Simulation summary

NaLiBe2Sb2 [P-3m1] / PBEsol / C13: 13.44 GPa / C33: 44.65 GPa / C44: 13.40 GPa / isotropic Poisson ratio (VRH): 0.230 / v_L (polycrystal): 4.190 km/s / speed of sound (shear waves, polycrystal): 2.482 km/s
BaSn2N2 [R-3m, No. 166] / vdW-DF2 (remark: doubtful: it relaxed to a cell whose proportions differ from the given one's by over 8%) / C13: 16.44 GPa / C33: 25.10 GPa / C44: 12.61 GPa / isotropic Poisson ratio (VRH): 0.299
SrBe2P2 [I4/mmm, No. 139] / SOGGA11 / C13: 31.51 GPa / C33: 112.7 GPa / C44: 25.60 GPa / isotropic Poisson ratio (VRH): 0.258 / v_L (polycrystal): 5.971 km/s / speed of sound (shear waves, polycrystal): 3.409 km/s
Rb2CdZrO4 [I-4] / PBEsol / C13: 38.71 GPa / C33: 32.93 GPa / C44: 17.27 GPa / isotropic Poisson ratio (VRH): 0.366 / v_L (polycrystal): 3.454 km/s / speed of sound (shear waves, polycrystal): 1.586 km/s